Simulation summary

Pm-3m TmTl(110) on Pm-3m RbCaF3(110); r2SCAN+rVV10 with HSE06 band edges (remark: this method failed a lab check: a barrier's change between two metals on one substrate; 4f levels left out); n-type Schottky barrier: 1.25 eV; p-type Schottky barrier: 7.47 eV
a-Zr<sub>0.8</sub>Hf<sub>0.2</sub>O<sub>2</sub> on top of 4H-SiC; r2SCAN with hybrid band edges (remark: a learned potential made the glass; this method failed a lab check: barrier for electrons); CBO (Zr<sub>0.8</sub>Hf<sub>0.2</sub>O<sub>2</sub> − 4H-SiC): 0.333 eV